Computed values

Calculations on a (11-20) slab of Co2AuCu3Sn6 in P312 (10.6 Å slab) with AM05 yield a work function of 4.13 eV.
With vdW-DF-cx, we obtain for a (001) slab of VSnS4 in P2_1/c (12.4 Å slab) a work function of 4.84 eV.
With GGA-PBEsol, we obtain for a (100) slab of Ti2TaSi2 in P4/mbm (10.0 Å slab) a work function of 4.21 eV.
With GGA-PBEsol, we obtain for a (100) slab of NiSi2P3 in Imm2 (5.2 Å slab) a work function of 5.15 eV.
Calculations on a (100) slab of Pt5Cu in C2/m (17.4 Å slab) with GGA-PBEsol yield a work function of 5.84 eV.
Calculations on a (10-10) slab of BaAu5 in P6/mmm (12.0 Å slab) with r2SCAN+rVV10 yield a work function of 4.75 eV.
Calculations on a (11-20) slab of WC-type hafnium monosulfide in P-6m2 (6.7 Å slab) with HSE06 yield a work function of 3.42 eV.
With r²SCAN, we obtain for a (101) slab of Ag3Cu7 in P4/mmm (11.2 Å slab) a work function of 4.28 eV.
With LDA, we obtain for a (010) slab of Zr5C4N in Immm (9.3 Å slab) a work function of 3.82 eV.
Calculations on a (100) slab of ScAlGe in Cmcm (9.8 Å slab) with HSE06 yield a work function of 3.88 eV.
Calculations on the (10-10) surface of ScMnGe in P-62m (16.9 Å film) with HSE06 (remark: doubtful) yield a work function of 3.26 eV.
Calculations on a (110) slab of HfPd2Ag in P4/mmm (12.0 Å slab) with WC yield a work function of 4.51 eV.